Calculated properties

DFT-r2SCAN run on rhombohedral ScAlCO (R3̄m, #166), (011̄5) facet finished: surface formation energy = 1.69 J/m²
r2SCAN+rVV10 run on SrIn2O4 (Pnma), (410) surface finished: surface formation energy = 1.48 J/m²
DFT-r2SCAN run on Nb4Cr2Si5 (Ibam), (001) surface finished: surface formation energy = 2.04 J/m²
DFT-r2SCAN run on BaZnGa (P-6m2), (11-23) surface finished: surface formation energy = 0.66 J/m²